## (0001)-oriented β-Si3N4 with surface concentrations of 6.0 × 10¹⁴ NH2/cm² and 6.0 × 10¹⁴ NH/cm², surface N atom (bonded to H and Si, and to Si of the adsorbate; donating an H bond to N; level with the adsorbate-free surface's top heavy atom) beside the adsorbed product of the step N-Si(SiCl3)Cl2* + NH3 → N-Si(SiCl3)Cl(NH2)* + HCl (earlier: Si2Cl6 binds at N-H and loses Cl as HCl; SiCl3 = trichlorosilyl), coverage 0.67 × 10¹⁴ cm⁻²
r²SCAN on r²SCAN+rVV10 geometries results
remark: the product may have lower forms
Q_Bader of N (ground state): -2.02 e
N Bader charge (core-hole state, incl. hole charge): -1.60 e